NiPt₃ (Pmmm) by DFT (r2SCAN) (remark: doubtful: the result may have an error that comes from the set-up or the analysis) → lowest q = 0 optical phonon frequency ν_opt (minus sign if imaginary) -194.8 cm^-1